formula & space group & case & functional & remark & result \\
\hline
B-Nb$_{2}$O$_{5}$ & C2/c & molybdenum incorporated on the niobium sublattice & DD-RSH-CAM & - & maximum stable charge state, q$_{max}$ 1 e; lowest value of q among the stable charge states -3 e \\
2H-MoSe$_{2}$ & P6$_{3}$/mmc & ruthenium incorporated on the molybdenum sublattice & r2SCAN+rVV10 with HSE06 band edges & a charge may not be stable & maximum stable charge state, q$_{max}$ 2 e \\
sinoite (Si$_{2}$ON$_{2}$) & - & tungsten incorporated on the silicon sublattice & r2SCAN with HSE06 band edges & - & maximum stable charge state, q$_{max}$ 2 e; lowest value of q among the stable charge states -3 e \\
zincblende GaAs & F-43m & interstitial cobalt & r2SCAN with HSE06 band edges & a lower state may be missing; a further charge may be stable & maximum stable charge state, q$_{max}$ 1 e; lowest value of q among the stable charge states 0.00 e \\
cubic CdS & F-43m & phosphorus incorporated on the sulfur sublattice & DD-RSH-CAM & a charge may not be stable; this method missed its lab check & maximum stable charge state, q$_{max}$ 3 e \\
rhombohedral YOF & - & interstitial silicon & r2SCAN with HSE06 band edges & a lower state may be missing; the guest may have taken a host atom's site; a further charge may be stable & maximum stable charge state, q$_{max}$ 4 e \\
diamond cubic Si & Fd-3m & vanadium (V, which isn't a vacancy) on Si's site & DD-RSH-CAM & a charge may not be stable; this method missed its lab check & maximum stable charge state, q$_{max}$ 1 e \\
zinc-blende InSb & F-43m & interstitial Mg & HSE06 hybrid DFT & a lower state may be missing; this method missed its lab check & maximum stable charge state, q$_{max}$ 2 e; lowest value of q among the stable charge states 0.00 e \\
Te-I & - & interstitial carbon & r2SCAN+rVV10 with HSE06 band edges & a lower state may be missing; a charge may not be stable; this method missed its lab check & maximum stable charge state, q$_{max}$ 2 e; lowest value of q among the stable charge states -2 e \\
monoclinic HfO$_{2}$ & - & interstitial molybdenum & HSE06 hybrid DFT & a lower state may be missing; a further charge may be stable; a charge may not be stable; the carriers may be the host's own; this method missed its lab check & maximum stable charge state, q$_{max}$ 6 e \\
rutile GeO$_{2}$ & - & nitrogen incorporated on the oxygen sublattice & HSE06 hybrid DFT & not checked against measurements & maximum stable charge state, q$_{max}$ 0.00 e; lowest value of q among the stable charge states -1 e \\
CaF$_{2}$ & Fm-3m & lithium incorporated on the calcium sublattice & HSE06 hybrid DFT & the carriers may be the host's own; a charge may not be stable; a further charge may be stable; not checked against measurements & maximum stable charge state, q$_{max}$ 1 e \\
GaAl7N8 & Cm & interstitial Fe, an ordered alloy & HSE06 hybrid DFT & a lower state may be missing; a charge may not be stable; a further charge may be stable; this method missed its lab check & maximum stable charge state, q$_{max}$ 3 e; lowest value of q among the stable charge states -2 e \\
zincblende InP & - & interstitial sodium & HSE06 hybrid DFT & a lower state may be missing; this method missed its lab check & maximum stable charge state, q$_{max}$ 1 e; lowest value of q among the stable charge states 0.00 e \\
zinc-blende GaSb & F-43m & interstitial H & HSE06 hybrid DFT & - & maximum stable charge state, q$_{max}$ 1 e; lowest value of q among the stable charge states -1 e \\
wurtzite GaN & P63mc & interstitial H & HSE06 hybrid DFT & - & maximum stable charge state, q$_{max}$ 1 e; lowest value of q among the stable charge states -1 e \\
ordered In$_{0.125}$Al$_{0.875}$N & Cm & germanium incorporated on the indium sublattice, chemically ordered alloy & r2SCAN with HSE06 band edges & this method missed its lab check & maximum stable charge state, q$_{max}$ 1 e; lowest value of q among the stable charge states 0.00 e \\
zincblende GaP & - & copper incorporated on the gallium sublattice & r2SCAN with HSE06 band edges & a charge may not be stable; a further charge may be stable; this method missed its lab check & maximum stable charge state, q$_{max}$ 0.00 e \\
wurtzite AlN & - & silicon incorporated on the nitrogen sublattice & HSE06 hybrid DFT & a further charge may be stable; not checked against measurements & maximum stable charge state, q$_{max}$ 5 e; lowest value of q among the stable charge states -1 e \\
A-La$_{2}$O$_{3}$ & - & interstitial molybdenum & DD-RSH-CAM & a lower state may be missing; a further charge may be stable; this method missed its lab check & maximum stable charge state, q$_{max}$ 6 e; lowest value of q among the stable charge states 0.00 e \\
diamond (C) & - & substitutional rhenium & DD-RSH-CAM & - & maximum stable charge state, q$_{max}$ 1 e; lowest value of q among the stable charge states -1 e \\
cubic ZnTe & - & interstitial sodium & DD-RSH-CAM & a lower state may be missing; this method missed its lab check & maximum stable charge state, q$_{max}$ 1 e; lowest value of q among the stable charge states 0.00 e \\
ordered Sc$_{0.125}$Al$_{0.875}$N & Cm & lanthanum incorporated on the scandium sublattice, chemically ordered alloy & DD-RSH-CAM & the carriers may be the host's own; a charge may not be stable & maximum stable charge state, q$_{max}$ 2 e \\
zircon-type ZrSiO$_{4}$ & - & fluorine incorporated on the oxygen sublattice & DD-RSH-CAM & this method missed its lab check & maximum stable charge state, q$_{max}$ 1 e; lowest value of q among the stable charge states -1 e \\